DFT results

## VPt (space group P21/m)
DFT-PBEsol results
remark: doubtful: it relaxed to a cell whose proportions differ from the given one's by over 8%; without LO-TO splitting
highest-frequency Γ mode without LO–TO splitting: 265 1/cm

## MoTeS4 (space group P2/m), +2% biaxial strain in the (100) plane
rVV10 results
remark: doubtful: it relaxed to a cell whose proportions differ from the given one's by over 8%; without LO-TO splitting
highest-frequency Γ mode without LO–TO splitting: 293 1/cm

## RbHgBiF6 (space group P312)
PET-MAD-S 1.6 (machine-learned potential) results
remark: without LO-TO splitting
highest-frequency Γ mode without LO–TO splitting: 412 1/cm

## AlLaPt (space group P4/nmm)
DFT-PBEsol results
remark: without LO-TO splitting
highest-frequency Γ mode without LO–TO splitting: 293 1/cm

## WHfVO6 (space group P2)
DFT-PBEsol results
remark: without LO-TO splitting
highest-frequency Γ mode without LO–TO splitting: 925 1/cm

## AgHg2ScSe3S (space group Cm), on the lattice of AgHg2GaSe3S
DFT-PBEsol results
remark: without LO-TO splitting
highest-frequency Γ mode without LO–TO splitting: 353 1/cm

## Tl2CdPbBr6 (space group R3), at the lattice parameters of Tl2SrPbBr6
DFT-PBEsol results
remark: without LO-TO splitting
highest-frequency Γ mode without LO–TO splitting: 141 1/cm

## BaSr2Cd (space group I4/mmm), on the lattice of BaSr2Zn
DFT (r2SCAN) results
remark: without LO-TO splitting
highest-frequency Γ mode without LO–TO splitting: 111 1/cm

## GaAl3AsSb3 (space group P3m1), +2.4% [0001] uniaxial strain
PET-OMAD-S (machine-learned potential) results
remark: without LO-TO splitting
highest-frequency Γ mode without LO–TO splitting: 330 1/cm

## HfIr3 (space group Pm-3m), at 2 gigapascals
PET-OMAD-S (machine-learned potential) results
remark: without LO-TO splitting
highest-frequency Γ mode without LO–TO splitting: 180 1/cm

## PbCdSn2Se4 (space group P2/m), (001) in-plane biaxial strain of +0.8%
DFT (r2SCAN) results
remark: without LO-TO splitting
highest-frequency Γ mode without LO–TO splitting: 153 1/cm

## SrLa2Hg3 (space group P4/mmm)
DFT (r2SCAN) results
remark: without LO-TO splitting
highest-frequency Γ mode without LO–TO splitting: 105 1/cm

## In3AlP4 (space group I-42m)
DFT-PBEsol results
remark: without LO-TO splitting
highest-frequency Γ mode without LO–TO splitting: 414 1/cm

## HfZrBi (space group I4/mmm)
DFT-PBEsol results
remark: without LO-TO splitting
highest-frequency Γ mode without LO–TO splitting: 243 1/cm

## MnCoNiZn (space group F-43m)
HISS results
remark: doubtful; without LO-TO splitting
highest-frequency Γ mode without LO–TO splitting: 249 1/cm

## LuTi2Ga4 (space group I4/mmm), +2.4% [001] uniaxial strain
PET-OMAD-S (machine-learned potential) results
remark: without LO-TO splitting
highest-frequency Γ mode without LO–TO splitting: 284 1/cm